First-principles data

GGA-PBEsol predicts that Al4Hf2Y (space group I4/mmm, no. 139) has a N(E) within ~0.2 eV of EF of 0.806 states/eV per atom.